{"formula": "ordered Cd0.5Zn0.5S0.5Se0.5", "sg": "P3m1, trigonal", "case": "(11-20) surface, 4.0 Å slab", "xc": "PBEsol", "surface energy [J/m2]": 0.33}
{"formula": "intermetallic MnNi3Al2", "sg": "P4/mmm, tetragonal", "case": "Ga_Ni (next to 8 Al), 1 out of 12", "xc": "r²SCAN", "density of states within about 0.4 eV of the Fermi level [states/eV per atom]": 0.465, "spin polarisation near the Fermi level [%]": -23.18, "net spin moment of the cell [μB]": 18.89, "largest spin moment on one atom [μB]": 3.851}
{"formula": "B1 TaC", "case": "(110) surface, 6.3 Å slab", "xc": "LDA", "remark": "doubtful: it includes the strain energy of another functional's geometry", "surface energy [J/m2]": 3.96, "experimental value": "TaC (phase not stated): mean surface energy 1.29 J/m² (1373 K)"}
{"formula": "ordered Ge0.75Si0.25", "sg": "P3m1, trigonal", "case": "P_Si (site 2 of 2), 25% P-doped", "xc": "r²SCAN", "theoretical gap between filled and empty levels [eV]": 0.000}
{"formula": "MoGeSi", "sg": "I4mm", "case": "(100) surface, 6.5 Å film", "xc": "PBE", "work function [eV]": 4.74}
{"formula": "ordered Ta0.5Nb0.5N", "sg": "P-6m2, hexagonal", "case": "(11-20) surface, 8.9 Å slab", "xc": "PBE", "surface energy [J/m2]": 2.46}
{"formula": "In4AsN2Sb", "sg": "Pmm2, orthorhombic", "xc": "PBEsol+D3(BJ)", "density of states within about 0.4 eV of the Fermi level [states/eV per atom]": 0.277}
{"formula": "Ga2AlP2As", "sg": "P3m1, trigonal", "case": "Ge_P (next to 3 Al and 1 Ga), 1 out of 8", "xc": "PBEsol", "remark": "doubtful: it includes the strain energy of another functional's geometry", "substitution energy [eV]": 1.95}
{"formula": "ordered CdS0.5Se0.5", "sg": "R3m, rhombohedral", "case": "(11-20) surface, 8.4 Å slab", "xc": "rev-vdW-DF2", "ionization energy [eV]": 5.96}
{"formula": "Ca4PAsI2", "sg": "C2/m, monoclinic", "case": "(010) surface, 8.7 Å slab", "xc": "PBE", "surface energy [J/m2]": 0.65}
{"formula": "RuPtGeSi", "sg": "P21, monoclinic", "xc": "PET-OMat-S (machine-learned potential)", "volume [Å³/atom]": 14.4}
{"formula": "ordered In0.75Ga0.25Se0.5S0.5", "sg": "P3m1, trigonal", "case": "neutral S_Se (site 2 of 2), relative to the pure elements, supercell of 32 atoms", "xc": "PBE+D3(BJ)", "defect formation energy [eV]": -0.29}
{"formula": "ordered MoS0.5Te1.5", "sg": "P3m1, trigonal", "case": "P_S, 1 out of 4", "xc": "rev-vdW-DF2", "substitution energy [eV]": 1.19}
{"formula": "Bi2OSe2", "case": "neutral V_Se (4-fold site) in a sheet, 20-atom supercell", "xc": "r²SCAN", "theoretical widest gap near the Fermi level [eV]": 0.640, "theoretical gap between filled and empty levels [eV]": 0.640}
{"formula": "hafnium nickel silicide HfNi2Si2", "sg": "I4/mmm, tetragonal", "case": "Au_Ni, 1 out of 10", "xc": "PBEsol", "density of states within about 0.4 eV of the Fermi level [states/eV per atom]": 0.485}
{"formula": "baddeleyite-type TiO2", "sg": "P21/c, monoclinic", "case": "(001) surface, 10.0 Å slab", "xc": "PBE", "electron affinity [eV]": 4.90, "experimental value": "TiO2 (phase not stated): electron affinity 4.1 eV"}